Calculated properties

DFT-r2SCAN predicts that Mg6Ga3Si2Ge in C2 ((001) biaxial strain, ε = -1.6%) has a cell volume per atom of 18.9 A^3/atom.